First-principles data

H-covered Si(001)-2×1, reaction Si2H6(g) + H* → SiH3* + SiH4(g) (exchange with a surface group; the two bonds swap partners) at a surface Ge atom next to Ge, 2.36 nm² cell by transition-state theory on rev-vdW-DF2//r2SCAN+rVV10 (remark: not checked against measurements) → log10 k (s⁻¹) for barrier crossing from the adsorbed state, 800 °C 3.7
hydroxylated α-Al₂O₃ substrate, (0001) face, bridging OH site density 15.3 nm⁻², reaction O-H* + SiHCl3 → O-SiHCl2* + HCl (first ligand exchange), periodic surface cell, 1.37 nm² by transition-state theory on r2SCAN+rVV10 (remark: this method missed its lab check on barriers) → log10 k (s⁻¹) for barrier crossing from the adsorbed state, 300 °C 7.2, log10 k (s⁻¹) for barrier crossing from the adsorbed state, 400 °C 7.9
otherwise H-covered Si(001)-2×1 with rebonded SB steps, reaction Si3H8(g) → SiH(SiH3)2* + H* (dissociative adsorption) at the two atoms of the upper terrace's last dimer (bare Si and bare Si), 4.73 nm² cell by transition-state theory on HSE06-D3(BJ)//r2SCAN+rVV10 (remark: r2SCAN+rVV10 missed its lab check on barriers) → log10 k (s⁻¹) for barrier crossing from the adsorbed state, 800 °C 11.1, log10 k (s⁻¹) for barrier crossing from the adsorbed state, 1000 °C 11.3
clean In0.25Ga0.75N(10-10), reaction NH3(g) → NH2* + H* (dissociative adsorption; NH2 goes to the Ga atom and H to the N atom) at two bonded surface atoms (bare Ga and bare N), 1.39 nm² cell by transition-state theory on HSE06-D3(BJ)//r2SCAN+rVV10 (remark: r2SCAN+rVV10 missed its lab check on barriers; one random arrangement of the alloy) → log10 k (s⁻¹) for barrier crossing from the adsorbed state, 700 °C 9.4, log10 k (s⁻¹) for barrier crossing from the adsorbed state, 900 °C 10.1, log10 k (s⁻¹) for barrier crossing from the adsorbed state, 1100 °C 10.6
H-terminated 4H-SiC(0001) (one H per surface Si atom), etch step (*C)3SiH + HF(g) + HF(g) → (*C)3SiF + HF(g) + H2(g) (HF replacing H, with a second HF as the proton's relay), supercell cross-section 0.98 nm² by transition-state theory on r2SCAN+rVV10 (remark: this method missed its lab check on barriers; on the hexagonally stacked one of this polytype's two terraces) → log₁₀ of the surface reaction rate constant k (s⁻¹) from the adsorbed state at 25 °C -12.8, log₁₀ of the surface reaction rate constant k (s⁻¹) from the adsorbed state at 250 °C -2.9, log₁₀ of the surface reaction rate constant k (s⁻¹) from the adsorbed state at 600 °C 2.3
(111) surface of iridium carrying 1.0 F per nm² on the terrace, etch step *Ir + *F → IrF(g) (the Ir is an adatom, and takes F from the terrace), 1.02 nm^2 surface supercell by transition-state theory on rev-vdW-DF2//r2SCAN+rVV10 (remark: not checked against measurements; another form of the site takes a further ligand with no barrier; its electronic state is in doubt; the products lie above the transition state; the saddle may be that of another motion) → log10 of the rate coefficient for barrier crossing in s⁻¹ at 25 °C 7.7, log10 of the rate coefficient for barrier crossing in s⁻¹ at 250 °C 9.8, log10 of the rate coefficient for barrier crossing in s⁻¹ at 600 °C 10.9
wurtzite-phase ZnO(0001) ALD starting surface with 5.6 bridging hydroxyls (OH) per nm², reaction O-H* + Hf(NMe2)4 → O-Hf(NMe2)3* + HNMe2 (first ligand exchange), periodic surface cell, 1.08 nm² by transition-state theory on RPBE//r2SCAN+rVV10 (remark: r2SCAN+rVV10 missed its lab check on barriers; the polar slab has an unscreened field) → log10 k (s⁻¹) for barrier crossing from the adsorbed state, 100 °C 10.7, log10 k (s⁻¹) for barrier crossing from the adsorbed state, 200 °C 11.1, log10 k (s⁻¹) for barrier crossing from the adsorbed state, 300 °C 11.4, log10 k (s⁻¹) for barrier crossing from the adsorbed state, 400 °C 11.5
(110) surface of tungsten carrying 3.5 Cl per nm² on the terrace, etch step *WCl + *Cl → WCl2(g) (the W is an adatom, and takes Cl from the terrace), 1.13 nm^2 surface supercell by transition-state theory on RPBE//r2SCAN+rVV10 (remark: not checked against measurements; the products lie above the transition state) → log10 of the rate coefficient for barrier crossing in s⁻¹ at 25 °C -1.9, log10 of the rate coefficient for barrier crossing in s⁻¹ at 250 °C 4.4, log10 of the rate coefficient for barrier crossing in s⁻¹ at 600 °C 7.7
α-cristobalite SiO₂(101) with 4.9 single Si-OH groups per nm², reaction O-AlMe2* + H2O → O-AlMe(OH)* + CH4 (co-reactant's ligand exchange; following O-H* + AlMe3 → O-AlMe2* + CH4; the grafted Al is bonded to one O and one OH of the surface), periodic surface cell, 1.63 nm² by transition-state theory on ωB97M-V//r2SCAN+rVV10 with a CCSD(T) cluster correction (remark: r2SCAN+rVV10 missed its lab check on barriers) → log10 k (s⁻¹) for barrier crossing from the adsorbed state, 400 °C 4.9
Ge(111), with one H on each top Ge atom, etch step (*Ge)GeI3 → *GeI + GeI2(g) (GeI2 leaving), 1.25 nm² cell by transition-state theory on HSE06-D3(BJ)//r2SCAN+rVV10 (remark: r2SCAN+rVV10 missed its lab check on barriers) → log10 rate constant for passage through the transition state (s⁻¹, T = 25 °C) -4.1, log10 rate constant for passage through the transition state (s⁻¹, T = 250 °C) 3.2, log10 rate constant for passage through the transition state (s⁻¹, T = 600 °C) 7.0
otherwise H-covered GaN(0001)-2×2 with N adatoms, reaction CH3* + H* → CH4(g) (recombinative desorption) at an adatom and the nearest rest atom (N-CH3 and Ga-H), 1.05 nm² cell by transition-state theory on rev-vdW-DF2//r2SCAN+rVV10 (remark: r2SCAN+rVV10 missed its lab check on barriers; a spin crossing wasn't calculated; its electronic state is in doubt) → log10 of the rate coefficient for crossing the barrier, in s⁻¹, at 700 °C -3.3, log10 of the rate coefficient for crossing the barrier, in s⁻¹, at 900 °C 0.1, log10 of the rate coefficient for crossing the barrier, in s⁻¹, at 1100 °C 2.4
β-Si3N4(0001) with 6.0 NH2 and 6.0 NH per nm², reaction N-H* + SiHCl3 → N-SiCl3* + H2 (first ligand exchange), 1.50 nm² cell by transition-state theory on HSE06-D3(BJ)//r2SCAN+rVV10 (remark: r2SCAN+rVV10 missed its lab check on barriers) → log10 k for the surface reaction of the adsorbed reactant (k in s⁻¹, 300 °C) 1.6, log10 k for the surface reaction of the adsorbed reactant (k in s⁻¹, 400 °C) 3.1
bare GaAs(110), etch step Cl2(g) → Cl (on 1 As) + Cl (on 1 Ga) (Cl2 breaking its Cl-Cl bond), 1.35 nm² cell by transition-state theory on HSE06-D3(BJ)//r2SCAN+rVV10 (remark: not checked against measurements; a barrierless path may exist) → log10 of the barrier-crossing rate constant in s⁻¹ from the initial state, 25 °C 11.0, log10 of the barrier-crossing rate constant in s⁻¹ from the initial state, 250 °C 11.6, log10 of the barrier-crossing rate constant in s⁻¹ from the initial state, 600 °C 11.9
H-covered Ge(001)-2×1 doped with a single Sb atom at the first atom's dimer-partner site, reaction H* + H* → H2(g) (recombinative desorption) at neighbouring atoms of two dimers in one row (Ge-H and Ge-H), no hydrogen adsorbed on antimony, 2.56 nm^2 supercell by transition-state theory on r2SCAN+rVV10 (remark: this method missed its lab check on barriers) → log10 of the rate coefficient for crossing the barrier, in s⁻¹, at 300 °C -1.0, log10 of the rate coefficient for crossing the barrier, in s⁻¹, at 400 °C 1.1, log10 of the rate coefficient for crossing the barrier, in s⁻¹, at 500 °C 2.7
bare bixbyite In2O3(111), ligand transfer O* + NbF5 → O-NbF4* + F*, which hands F to a top In atom (originally bonded to 5 O), 1.78 nm² cell by transition-state theory on rev-vdW-DF2//r2SCAN+rVV10 (remark: not checked against measurements; a higher saddle may lie on the way) → log10 k (k in s⁻¹) at 150 °C, starting from the adsorbed state 0.5, log10 k (k in s⁻¹) at 250 °C, starting from the adsorbed state 2.8, log10 k (k in s⁻¹) at 350 °C, starting from the adsorbed state 4.4
Ru(0001) with 6.0 Cl per nm² on its terrace, etch step *RuO2Cl + *Cl → RuO2Cl2(g) (the Ru is an adatom, and takes Cl from the terrace), 1.01 nm² cell by transition-state theory on r2SCAN+rVV10 (remark: not checked against measurements; the products lie above the transition state; the saddle may be that of another motion) → log10 of the rate coefficient for barrier crossing in s⁻¹ at 25 °C 11.2, log10 of the rate coefficient for barrier crossing in s⁻¹ at 250 °C 11.7, log10 of the rate coefficient for barrier crossing in s⁻¹ at 600 °C 12.0
Cu(100) with 3.9 Cl per nm² on its terrace, etch step *CuCl + *Cl → CuCl2(g) (the Cu is an adatom, and takes Cl from the terrace), 1.01 nm² cell by transition-state theory on r2SCAN+rVV10 (remark: not checked against measurements; a higher saddle may lie on the way; the products lie above the transition state) → log10 of the rate coefficient for barrier crossing in s⁻¹ at 25 °C 9.9, log10 of the rate coefficient for barrier crossing in s⁻¹ at 250 °C 11.3, log10 of the rate coefficient for barrier crossing in s⁻¹ at 600 °C 12.0
(110) surface of molybdenum carrying 0.9 F per nm² on the terrace, etch step *MoO2 + *F → MoO2F(g) (the Mo is an adatom, and takes F from the terrace), 1.12 nm^2 surface supercell by transition-state theory on r2SCAN+rVV10 (remark: not checked against measurements; the products lie above the transition state) → log10 of the rate coefficient for barrier crossing in s⁻¹ at 25 °C 2.8, log10 of the rate coefficient for barrier crossing in s⁻¹ at 250 °C 7.1, log10 of the rate coefficient for barrier crossing in s⁻¹ at 600 °C 9.4
otherwise adsorbate-free Si₀.₇₅Ge₀.₂₅(001)-2×1, reaction Cl* + H* → HCl(g) (recombinative desorption) at the two atoms of one dimer (Si-Cl and Si-H), periodic surface cell, 2.41 nm² by transition-state theory on rev-vdW-DF2//r2SCAN+rVV10 (remark: r2SCAN+rVV10 missed its lab check on barriers; a higher saddle may lie on the way; one random arrangement of the alloy; the products lie above the transition state; the saddle may be that of another motion; the surface rearranged as it relaxed) → log10 of the rate coefficient for crossing the barrier, in s⁻¹, at 400 °C -2.8, log10 of the rate coefficient for crossing the barrier, in s⁻¹, at 600 °C 1.2, log10 of the rate coefficient for crossing the barrier, in s⁻¹, at 800 °C 3.7, log10 of the rate coefficient for crossing the barrier, in s⁻¹, at 1000 °C 5.5
clean Si(001)-2×1, strained by +1.5% in its plane, reaction Al (adatom) + Si (top layer) → Al (top layer) + Si (adatom) (an adatom's exchange into the top layer), 2.44 nm² cell by transition-state theory on rev-vdW-DF2//r2SCAN+rVV10 (remark: not checked against measurements; a bare dimer is flat rather than buckled in some state; a higher saddle may lie on the way; its electronic state is in doubt; on this stretched face a flat dimer may be lower) → log10 of the rate coefficient for crossing the barrier, in s⁻¹, at 400 °C 4.5, log10 of the rate coefficient for crossing the barrier, in s⁻¹, at 600 °C 6.4, log10 of the rate coefficient for crossing the barrier, in s⁻¹, at 800 °C 7.6, log10 of the rate coefficient for crossing the barrier, in s⁻¹, at 1000 °C 8.4
hydroxylated monoclinic HfO2(-111), with 2.3 terminal OH and 2.3 bridging OH per nm², reaction O-H* + AlMe2Cl → O-AlMeCl* + CH4 (first ligand exchange), slab area 1.31 nm² per cell by transition-state theory on RPBE//r2SCAN+rVV10 (remark: r2SCAN+rVV10 missed its lab check on barriers) → log10 k for the surface reaction of the adsorbed reactant (k in s⁻¹, 100 °C) 6.0, log10 k for the surface reaction of the adsorbed reactant (k in s⁻¹, 200 °C) 7.5, log10 k for the surface reaction of the adsorbed reactant (k in s⁻¹, 300 °C) 8.5, log10 k for the surface reaction of the adsorbed reactant (k in s⁻¹, 400 °C) 9.2